Calculations on a neutral Te antisite on the Se site (TeSe) (site 2 of 3) in monoclinic ordered GaTe$_{0.125}$Se$_{0.375}$S$_{0.5}$ [Pm] (32-atom cell) with r2SCAN+D3(BJ) yield a calculated largest spacing between adjacent energy levels near the Fermi level of 1.405 eV and a calculated electronic gap between occupied and empty levels of 1.405 eV. Calculations on a (110)-oriented surface of cubic MnRuNiAl [F$\bar{4}$3m] (8.2 Å film) with SOGGA yield a calculated energy band gap of 0.0 eV. With GGA-PBEsol, we obtain for a neutral Ga-on-Ag antisite in LaAu4AgGa2 [R-3m] (32-atom cell) a N(E) within ~0.4 eV of E$_F$ of 0.368 states/eV per atom. Calculations on N substituting for O (next to 1 Cd and 3 Zn) in CdZn5O6 [C222] (1 in 12) with r²SCAN yield a net spin magnetisation per cell of 1 Bohr magnetons. With r²SCAN, we obtain for monoclinic Zn$_7$S$_3$Te$_3$Se [Cm] an avg. distance from Te to its 4 NNs of 2.607 Å and an avg. distance from Se to its 4 NNs of 2.453 Å. With r²SCAN, we obtain for a B-for-Ga substitution (BGa) (next to 4 As) in orthorhombic ordered In$_{0.6}$Ga$_{0.4}$P$_{0.4}$As$_{0.6}$ [Imm2] (1 in 6) a calculated largest spacing between adjacent energy levels near the Fermi level of 0.619 eV and a calculated electronic gap between occupied and empty levels of 0.619 eV. Calculations on orthorhombic Ir$_{27}$AuRh$_4$ [Cmmm] with r²SCAN yield a N(E) within ~0.4 eV of E$_F$ of 0.941 states/eV per atom. Calculations on a neutral Sn vacancy in Pb3SnSe4 [P-1] (32-atom cell) with r²SCAN yield a mean radial displacement of the defect's first coordination shell (positive outward) of 0.110 Å and a maximum host-atom displacement of 0.160 Å. With WC, we obtain for Ti5Mo3Al4N4 [P3m1] a N(E) within ~0.4 eV of E$_F$ of 0.548 states/eV per atom. Calculations on a neutral Sc antisite on the Te site (ScTe) (site 1 of 3) in triclinic Sc$_5$SiTe$_5$ [P$\bar{1}$] (33-atom cell, from the pure elements) with r²SCAN yield a defect formation energy of 2.7 eV. Calculations on Mn5Ni [P-62m] with MACE-MPA-0 (machine-learned potential) yield a lowest zone-centre optic mode frequency (negative when imaginary) of 117.8 cm^-1. With r2SCANh, we obtain for monoclinic ordered In$_{0.25}$Al$_{0.75}$P [Cm] a calculated largest spacing between adjacent energy levels near the Fermi level of 2.553 eV and a calculated electronic gap between occupied and empty levels of 2.553 eV.